Computed values

Task: estimate the LAK result for LuZnAsO in P4/nmm (remark: doubtful).
Answer: reciprocal of the direction-averaged inverse hole effective mass 0.374 m_0

Task: estimate the DFT (r2SCAN) result for Sc4MoWN8 in F222, no. 22.
Answer: reciprocal of the direction-averaged inverse hole effective mass 0.932 m_0 and mixing energy relative to Sc2WN4 and Sc2MoN4 in the Fddd structure 0.096 meV per atom

Q: What does hybrid DFT (HSE06) give for Ni2SnO4 in Fd-3m, no. 227 (remark: not the ground state)?
A: The reciprocal of the direction-averaged inverse hole effective mass is 1.852 m_0, the modulus of rigidity (Hill average) is 63.05 GPa, the Young's modulus (Voigt–Reuss–Hill average) is 169.7 GPa, the C11 is 235.6 GPa, the C12 is 158.0 GPa and the C44 is 87.33 GPa.

Q: What does hybrid DFT (HSE06) give for MgZnSe2 in Pna2_1, no. 33?
A: The reciprocal of the direction-averaged inverse hole effective mass is 0.443 m_0, the modulus of rigidity (Hill average) is 21.47 GPa, the Young's modulus (Voigt–Reuss–Hill average) is 56.98 GPa, the highest phonon frequency at q = 0 for the cell used in the calculation is 295.8 cm^-1, the Poisson's ratio ν_H in the Hill approximation is 0.327 and the longitudinal wave velocity of the polycrystalline aggregate is 4.488 km/s.

Q: What does r2SCAN+D3(BJ)-ATM give for Li2InGaSe4 in I-4, no. 82?
A: The reciprocal of the direction-averaged inverse hole effective mass is 0.532 m_0.

Task: estimate the DFT-PBEsol result for CsZnSb in P63/mmc.
Answer: reciprocal of the direction-averaged inverse hole effective mass 0.083 m_0, modulus of rigidity (Hill average) 18.34 GPa, Young's modulus (Voigt–Reuss–Hill average) 45.04 GPa, C11 72.27 GPa and C12 23.38 GPa

Task: estimate the DFT (r2SCAN) result for MgPbC4N4S4 in I-4 (remark: doubtful).
Answer: reciprocal of the direction-averaged inverse hole effective mass 2.120 m_0

Task: estimate the DFT (r2SCAN) result for CaGeAs2O8 in C2/m, no. 12 (remark: doubtful).
Answer: reciprocal of the direction-averaged inverse hole effective mass 1.938 m_0